PET-OMat-S (machine-learned potential) gives GaCu2AuS4 (I-42m) (biaxially strained by -1% in the (001) plane) an E(ε) − E(0) of 0.617 meV per atom and a mean biaxial stress (tension positive) of -0.488 GPa. DFT-PBEsol gives Sr2NaKCl6 (R3) (uniaxial strain ∥ [11-20]: +2.25%) an E(ε) − E(0) of 0.868 meV per atom and a uniaxial stress (tension positive) of 0.458 GPa. PET-OMAD-S (machine-learned potential) predicts that Cu4Ca3Sr (P3m1) (uniaxial strain ∥ [1-100]: +1%) has an E(ε) − E(0) of 0.406 meV per atom and a uniaxial stress (tension positive) of 0.482 GPa. DFT (LDA) predicts that rhombohedral As (uniaxial strain ∥ [11-20]: +4.5%) has an E(ε) − E(0) of 14.68 meV per atom and a uniaxial stress (tension positive) of 5.019 GPa. DFT (r2SCAN) predicts that NbTaO5 (Cm) (+3% shear, axes [001] and [010]) (remark: doubtful: it relaxed to a cell whose proportions differ from the given one's by over 8%) has an E(ε) − E(0) of 1.045 meV per atom and a shear component of the stress tensor of 0.630 GPa. PET-MAD-S 1.6 (machine-learned potential) gives In2Al3P5 (R3m) (-1% biaxial strain in the (0001) plane) an E(ε) − E(0) of 2.142 meV per atom and a mean biaxial stress (tension positive) of -1.597 GPa. PET-MAD-S 1.6 (machine-learned potential) gives TiAlLaO5 (C2/c) (biaxially strained by +1.5% in the (001) plane) an E(ε) − E(0) of 4.468 meV per atom and a mean biaxial stress (tension positive) of 3.701 GPa. DFT-PBEsol predicts that BiTh (R-3m) (uniaxial strain ∥ [0001]: -1%) (remark: doubtful) has an E(ε) − E(0) of 0.544 meV per atom.